First-principles data

| formula | space group | system | experimental value | theory | remark | result |
|---|---|---|---|---|---|---|
| Ti2Nb2C3Cl2 | P-3m1 | spin-orbit: if heavy | - | isotropic Eliashberg theory in r2SCAN | - | superconducting temperature by isotropic Eliashberg theory 8.5 K |
| Tl3InTe4 | I-42m | - | - | r2SCAN+rVV10 | - | energy of formation -0.37 eV/atom |
| monoclinic Rb2MoO4 | - | (001) surface plane | - | r²SCAN | - | surface energy 0.21 J/m2 |
| CsYO2 | P63/mmc | - | - | r2SCAN0 | without LO-TO splitting | top optical phonon 520 cm-1 |
| Pb2TiVO6 | I4mm | - | - | r2SCAN+U | - | density 7.50 g/cm³; energy above competing phases 8 meV/atom |
| In2Te3 | P63mc | - | In2Te3 (F-43m): band gap = 1.0 eV (298 K) | HSE | - | theoretical band gap 0.00 eV |
| Pb5Bi4SnGeTe13 | P1 | - | - | r²SCAN | - | net moment 0.00 μB/atom |
| BaYAlTiO6 | Pc | (010) surface | - | r²SCAN | - | ionization energy 5.86 eV |
| NaGeBr3 | R3c | temperature: 300 | - | Boltzmann equation in PET-MAD, on a structure that the potential relaxed and DFT didn't | - | mean width of the phonons, as a share of their frequency, at 300 K by the Boltzmann equation in a learned potential 10.20 % |
| SrHf3C2N2 | R-3m | - | - | r²SCAN | - | bulk modulus 202 GPa |
| chalcopyrite CuBSe2 | I-42d | carriers: holes | - | PBEsol, with HSE06's band energies | - | acoustic phonons' share of the holes' resistance, to the nearest 5% 10 %; holes' density-of-states mass on HSE06's bands 0.57 mₑ |
| Tm2BeB3C2 | Pmc21 | - | - | GGA-PBEsol | - | volume 10.4 Å³/atom |
| BaSn(BO3)2 | R-3 | - | - | HSE | - | lattice thermal conductivity in its best direction at 300 K by the Boltzmann equation in HSE06 5.53 W/(m K) |
| Rb3CuO2F2 | Immm | - | - | r2SCAN+rVV10 | - | density 4.15 g/cm³; energy above competing phases 30 meV/atom; cohesive energy 3.75 eV/atom |
| Sc2(CH2O2N)(OCN)(OH)3F | P1 | - | - | HSE | - | volume 11.3 Å³/atom |
| Mg2TiO3 | P63/mmc | (10-11) surface | - | r²SCAN | may be polar | surface energy 1.60 J/m2 |
| Sr15LaBi12Br4 | P2 | - | - | r2SCAN+rVV10 | - | density 6.08 g/cm³; energy above competing phases 96 meV/atom; cohesive energy 3.45 eV/atom; states at Fermi level 0.23 per eV per atom |
| CaFeCoB6 | Imm2 | - | - | r²SCAN | - | energy of formation -0.35 eV/atom |
| Cu2S | Pbcn | - | Cu2S (chalcocite, orthorhombic): band gap = 1.2 eV (direct) | HSE | - | theoretical band gap 0.99 eV |
| TaCu3Po4 | Pc | - | - | r²SCAN | - | density 9.17 g/cm³; energy above competing phases 273 meV/atom; cohesive energy 3.34 eV/atom; states at Fermi level 0.48 per eV per atom |
| defect chalcopyrite ZnIn2Se4 | - | - | - | r2SCAN+rVV10 | - | energy of formation -0.74 eV/atom |
| SnP2O6 | R-3 | - | - | r²SCAN | - | shear modulus 50 GPa; Young's modulus 117 GPa |
| Li3Ta3OSeSF12 | P4/n | - | - | r2SCANh | - | theoretical least direct gap 4.08 eV; theoretical band gap with spin-orbit coupling 3.85 eV; density 4.53 g/cm³; energy above competing phases 53 meV/atom |
| Ni7Cd6 | R-3m | - | - | a learned potential, Reuss's bound at 300 K, on a structure that the potential relaxed and DFT didn't | - | Reuss bulk modulus at 300 K by a learned potential 111.7 GPa |